Formula; Space group; System; Functional; Remark; Result
(11-20)-oriented trigonal Al2C surface; No. 164; 4.6 Å thick; HSE; -; density of states within about 0.2 eV of the Fermi level 0.205 states/eV per atom
hexagonal InGaSe2; No. 187; neutral In(Se) defect (site 1 of 4), 48-atom host supercell, chemical potentials taken from the elemental phases; optPBE-vdW; doubtful: it includes the strain energy of another functional's geometry; formation energy 2.3 eV
PdTl2; I4/mcm; (101) surface, 6.5 Å film; HSEsol+SOC; doubtful: it includes the strain energy of another functional's geometry; surface energy 0.7 J/m2
Sr2CdPAs; Cmc21; -; r²SCAN; -; hole mass (harmonic mean over directions) 0.353 m_e
(100)-oriented orthorhombic Pb3S2Se surface; No. 71; 10.5 Å thick; LDA; doubtful: it includes the strain energy of another functional's geometry; surface energy 0.6 J/m2
orthorhombic Pd2Al; No. 62; Au(Pd) defect (site 2 of 2), 1 out of 16; r²SCAN; -; density of states within about 0.4 eV of the Fermi level 0.333 states/eV per atom
M-type LuTaO4; No. 15; Y(Lu) defect, 1 out of 4; GGA-PBEsol; -; "calculated widest gap near the Fermi level 4.008 eV; calculated gap between filled and empty levels 4.008 eV"
orthorhombic VNi3; No. 59; -; LDA; -; density of states within about 0.2 eV of the Fermi level 0.843 states/eV per atom
orthorhombic Sr2Ir4InSb3; No. 21; Ga(Sb) defect (4-fold site), 1 out of 9; HSE; -; substitution energy 0.3 eV
monoclinic HfTiPt2Se8; No. 10; neutral V(Pt) defect (site 1 of 2), 24-atom host supercell, chemical potentials taken from the elemental phases; MACE-MPA-0 (machine-learned potential); doubtful: it includes the strain energy of another functional's geometry; formation energy 3.3 eV
Ti5C3P2; R-3m; O substituting for C (site 1 of 2), 1 in 12; r²SCAN; -; "lattice constant a 3.170 Å; lattice constant c 41.55 Å; mean distance from the doped site to its 6 nearest neighbours 2.198 Å; change in volume per atom -0.323 %"
(11-20)-oriented trigonal Cs2LiIrBr6 surface; No. 164; 7.4 Å thick; HISS; -; ionization potential 6.7 eV